Simulation summary

Task: estimate the r²SCAN result for LiSi2N3 [Cmc21, No. 36].
Answer: fraction of the full-spectrum IR intensity in the strongest line between 770 and 1250 cm⁻¹ 21 %, IR intensity of the strongest mode between 770 and 1250 cm⁻¹ 1465 km/mol per formula unit and integrated infrared intensity per unit volume over the 770–1250 cm⁻¹ region 87.27 km/mol per Å³

Q: What does r²SCAN give for LiAlSi2O6 [C2/c]?
A: The fraction of the full-spectrum IR intensity in the strongest line between 770 and 1250 cm⁻¹ is 16 %, the IR intensity of the strongest mode between 770 and 1250 cm⁻¹ is 1237 km/mol per formula unit and the integrated infrared intensity per unit volume over the 770–1250 cm⁻¹ region is 40.37 km/mol per Å³.